{"formula": "the reaction HCOOH* → HCOO* + H* on Ru(0001) precovered with 4.9 C2H5 per nm²", "case": "1.02 nm² cell", "xc": "harmonic transition-state theory on rev-vdW-DF2", "remark": "this method missed its lab check on clean surfaces' barriers; the layer has a lower arrangement that the search missed; the search may have missed a lower arrangement of the layer; any barrier to entering the layer is left out", "log10 of the reactive sticking probability at 300 °C, assuming no blocking by the layer": -0.1}